crystal & symmetry & system & functional & average surface energy [J/m^2] & mean tensile surface stress τ (in-plane average) [N/m] \\
\hline
trigonal TiVInC & P-3m1 & (0001) facet, top layer V, then C and, on the other side, top layer In, then Ti & r2SCAN meta-GGA & 1.74 & 1.3 \\